According to transition-state theory on r²SCAN+rVV10 (no better than guessing on published processes), the initial uptake of tetrakis(dimethylamido)hafnium after the inhibitor (dimethylamino)trimethylsilane (100 Pa; a full layer wherever it stays) on bare W(110) versus 4H-SiC(0001), with one H on each top Si atom (precursor pressure of 10 Pa) (remark: this method missed its lab check on sticking probabilities; first steps on ideal surfaces, not a film's selectivity; this approach missed its lab check on selectivity; uptake on H-terminated SiC is rough; uptake on W(110) may be too high) has a log10 of the uptake rate on W(110) over that on H-terminated SiC (150 °C) of 3.0, a log10 of the uptake rate on W(110) over that on H-terminated SiC (250 °C) of 2.1 and a log10 of the uptake rate on W(110) over that on H-terminated SiC (350 °C) of 1.6.